Sr3HfAl2O9 (P-3m1), neutral Sr vacancy (site 1 of 2), 45-atom cell / BEEF-vdW / density of states N(E) averaged over approximately EF ± 0.4 eV 0.698 states/eV per atom
W3Rh5 (Amm2), point defect Re(W) (site 1 of 3), 1 out of 12 / r²SCAN+SOC / density of states N(E) averaged over approximately EF ± 0.4 eV 0.726 states/eV per atom
CrNbCN (P4/mmm), P substituting for N, 1 in 8 / DFT-PBEsol / density of states N(E) averaged over approximately EF ± 0.4 eV 0.444 states/eV per atom / net spin magnetic moment per cell 0.000 μB / maximum spin magnetic moment on a single atom 2.164 μB
Zr2TiSnS8 (P2/m), Te substituting for S (site 2 of 4), 1 in 16 / HSE06+D3(BJ) / computed electronic gap between occupied and empty levels 0.185 eV
Mg2RhAu (Fm-3m), neutral point defect Rh(Mg), calculated in a cell of 32 atoms / DFT-r2SCAN / mean radial displacement of the defect's first coordination shell (positive outward) 0.007 Å / largest atomic shift in the host crystal 0.049 Å
SnSi4C2Ge3 (Cm), neutral point defect C(Si) (next to 1 C), calculated in a cell of 30 atoms / DFT-r2SCAN / largest atomic shift in the host crystal 0.788 Å
γ-trigermanium tetranitride, point defect Ta(Ge) (4-fold site), 1 out of 12 / PET-OMat-S (machine-learned potential) / substitutional energy -1.68 eV
ZrTaNi4Si4 (Cmmm) / DFT-HSE06 / computed band-gap energy 0.00 eV